- ZrAsBr in P3m1, #156: PBE+D3(BJ) (remark: doubtful) directionally averaged hole effective mass (harmonic mean) 1.553 m_0
- ordered Si₁.₅Ge₀.₅C in C2, #5, neutral Si vacancy (V(Si)) (next to 3 C and 1 Ge), 36-atom host supercell: PBE avg. 1NN radial relaxation around the defect (+ outward, − inward) -0.428 Å, greatest distance moved by any host atom 1.887 Å
- TaNb2N3 in P-6m2, neutral N vacancy (next to 3 Nb and 3 Ta), 24-atom cell, from the pure elements: PET-MAD-S 1.6 (machine-learned potential) defect formation energy 3.62 eV
- InN, neutral interstitial N (Nᵢ), 36-atom host supercell: PBE greatest distance moved by any host atom 0.663 Å
- Hf2GaSi in Pmn21, (100) surface, 5.6 Å film: PBEsol (remark: doubtful) min. internuclear distance 2.452 Å
- θ-TaN, neutral interstitial C (Cᵢ), in-plane strain: -1% biaxial, plane: (0001), cell size: 36 atoms, μ_Ta at the Ta-rich limit: PBEsol defect formation energy 6.36 eV
- PtPdSe₄ in P2₁/c, #14, (010) surface, thickness t = 5.9 Å: PBE (remark: doubtful: it includes the strain energy of another functional's geometry) surface energy γ 0.37 J/m^2
- FeSi-type OsSi in P2₁3, #198, (001) surface, thickness t = 9.5 Å: PBEsol avg. NN distance rNN 2.366 Å, vertical distance between the film's topmost and bottommost nuclei 8.249 Å, min. internuclear distance 2.284 Å
- Cd4I3Br3Cl2, sheet: PBE0@PBE (remark: doubtful) valence band maximum below the vacuum level 7.49 eV
- HfTe₂ in P3̄m1, #164, freestanding sheet, 4L: PBE+D3(BJ) avg. NN distance rNN 2.871 Å, thickness between the outermost atoms 23.41 Å, mean interlayer d-spacing 6.599 Å
- L12 PdPt₃: SevenNet-0 (machine-learned potential) transverse sound velocity vt of the polycrystalline aggregate 1.632 km s⁻¹, Debye temperature from elastic wave velocities 219.7 K
- ScCd3, (0001) film, about 10 Å thick, with Ag for the outermost Cd: r²SCAN vacuum work function 3.79 eV
- ordered Ge₀.₂₅Si₀.₇₅O₂ in Cmmm, #65, N incorporated on the O sublattice (N(O)) (site 3 of 3), doped with 6.25% nitrogen: PBE a-axis length 6.081 Å, cell length b 6.127 Å, unit cell dimension c 5.538 Å, average distance from the dopant site to its 3 nearest neighbors 1.847 Å, volumetric strain based on volume per atom 0.749 %
- ThIr in Cmcm, Zn substituting for Ir, 1 in 12: r²SCAN (remark: doubtful: the average over energy may be far from the value at the Fermi level itself, and can even change the other way) density of states within about 0.4 eV of the Fermi energy 0.583 states/eV per atom
- β-Si₃N₄, (0001) surface, thickness t = 5.8 Å: MACE-MPA-0 (machine-learned potential) surface energy γ 2.60 J/m^2 [measured: Si3N4 (phase not stated): mean surface energy 1.8 J/m² (powder, clean, not oxidised)]
- LaAlO3 in I4/mcm, neutral Al-on-La antisite, 40-atom cell: PBE avg. 1NN radial relaxation around the defect (+ outward, − inward) -0.072 Å, greatest distance moved by any host atom 0.540 Å
- ordered Zn₀.₂₅Cd₀.₇₅S₀.₇₅Se₀.₂₅ in Cm, #8: Stillinger-Weber (force field) cell volume per atom 24.2 A^3/atom
- ordered Sc₀.₈Al₀.₂N in C2/m, #12, (100) surface, thickness t = 13.5 Å: r²SCAN surface energy γ 3.73 J/m^2
- ordered YAlGe₀.₅Si₀.₅ in Amm2, #38: PBE (remark: doubtful: it includes the strain energy of another functional's geometry) formation energy per atom -0.67 eV atom⁻¹
- 4H-SnSe₂ in P6₃mc, #186, freestanding sheet, 2L: r2SCAN+D3(BJ) CBM depth below vacuum 5.34 eV [measured: SnSe2 (P-3m1): electron affinity 5.18 eV (n-type)]
- PdTe₂ in P3̄m1, #164, (101̄0) surface, thickness t = 3.5 Å: optB88-vdW valence band maximum below the vacuum level 4.49 eV
- ordered Zn₀.₇₅Cd₀.₂₅Te₀.₇₅Se₀.₂₅ in R3m, #160: r²SCAN cell volume per atom 28.6 A^3/atom
- ordered W₀.₅Mo₀.₅O₃ in Pm, #6, freestanding sheet, 2L: LDA calculated energy band gap 0.66 eV
- ordered Hf₀.₄Zr₀.₆S₂ in C2/m, #12: r²SCAN (remark: doubtful: it includes the strain energy of another functional's geometry) formation energy per atom -1.82 eV atom⁻¹
- Ca₃CdC₄O₁₂ in P1̄, #2: r²SCAN (remark: doubtful: the cell and its end members may not have kept one structure) ΔH_mix relative to CaCO₃ (Pnma) and CdCO₃ (Pnma) -0.762 meV atom⁻¹
- NiFe in P6̄m2, #187: PBE density of states within about 0.2 eV of the Fermi energy 0.880 states/eV per atom, mean Fermi velocity ⟨vF⟩ 3.335 10⁵ m/s, spin polarization near the Fermi level -57.99 %, maximum site-projected spin moment 2.487 μ_B [measured: Fe0.5Ni0.5 (alloy, Fm-3m): ordered moment 2.6 μB (for Fe, neutron diffraction and magnetometry)]
- VCoSi in F4̄3m, #216, (110) surface, thickness t = 5.7 Å: PBEsol vacuum work function 4.52 eV
- TiFe in Pm3̄m, #221, neutral Ti vacancy (V(Ti)), Ti-rich limit, 32-atom supercell: PBE defect formation energy 3.83 eV
- K2S3 in Cmc21, (100) surface, 14.7 Å film: PET-MAD-S 1.6 (machine-learned potential) surface energy γ 0.29 J/m^2
- CoCu₅ in P3̄m1, #164: rSCAN density of states within about 0.4 eV of the Fermi energy 0.398 states/eV per atom, spin polarization near the Fermi level -29.88 %, maximum site-projected spin moment 1.929 μ_B
- rutile VO₂: AM05 density of states within about 0.2 eV of the Fermi energy 0.528 states/eV per atom, spin polarization near the Fermi level 76.00 %, maximum site-projected spin moment 0.991 μ_B
- PdNiGeSi in Pmm2, (110) surface, 9.3 Å film: PBE density of states within about 0.2 eV of the Fermi energy 0.271 states/eV per atom